A neutral nickel vacancy defect in CaSc4NiO8 (R3m) (56-atom simulation cell) was studied in DFT-r2SCAN, where its mean outward shift of the defect site's first shell of neighbours equals 0.445 Å and its largest shift of a host atom equals 1.014 Å.

A neutral lanthanum vacancy defect (site 4 of 5) in MgLa12In3 (P4/mmm) (32-atom simulation cell) was studied in DFT-r2SCAN, where its mean outward shift of the defect site's first shell of neighbours equals -0.064 Å and its largest shift of a host atom equals 0.331 Å.